Compound & System & Functional & Remark & Result \\
\hline
SiC (polytype 3C, space group F-43m, dopant Al, C-site dopant occupancy 6.25%, concentration 3.0×10²¹ cm⁻³) & periodic array of neutral dopants, at the undoped r2SCAN lattice, no spin-orbit coupling & r²SCAN & not checked against measurements; its carriers are neither clearly free nor bound & energy shift of the bottom of the conduction band on doping, with the cores of the host atoms lined up 0.037 eV; band-unfolding weight of the CBM state 93 %; Al-projected weight of the conduction-band edge 4.6 %; CBM spin splitting (minority − majority) 0.041 eV \\
GaN:Si (P6₃mc) with [Si] = 9.2×10²⁰ cm⁻³ (2.08% of N sites) & periodic array of neutral dopants, at the undoped r2SCAN lattice, no spin-orbit coupling & TASK on r2SCAN geometries & not checked against measurements & energy shift of the bottom of the conduction band on doping, with the cores of the host atoms lined up 0.105 eV; band-unfolding weight of the CBM state 94 %; Si-projected weight of the conduction-band edge 0.7 %; CBM spin splitting (minority − majority) 0.014 eV \\
monoclinic β-Ga$_2$O$_3$ (C2/m) with 5.56% of the O atoms replaced by S (3.2×10²¹ cm⁻³) & periodic array of neutral dopants, site beside 3 Ga (1 of them tetrahedral), at the undoped r2SCAN lattice, no spin-orbit coupling & HSE06 on r2SCAN geometries & not checked against measurements & energy shift of the bottom of the conduction band on doping, with the cores of the host atoms lined up 0.254 eV; band-unfolding weight of the CBM state 94 %; S-projected weight of the conduction-band edge 3.0 % \\
4H-SiC (P63mc) doped with germanium to 1.3×10²¹ cm⁻³ (2.78% of the carbon sites) & periodic array of neutral dopants, site beside 4 Si (quasi-cubic), at the undoped r2SCAN lattice, site symmetry 3m, no spin-orbit coupling & r²SCAN & not checked against measurements; another form is close in energy, and other methods may prefer it & energy shift of the bottom of the conduction band on doping, with the cores of the host atoms lined up 0.017 eV; band-unfolding weight of the CBM state 97 %; Ge-projected weight of the conduction-band edge 1.7 % \\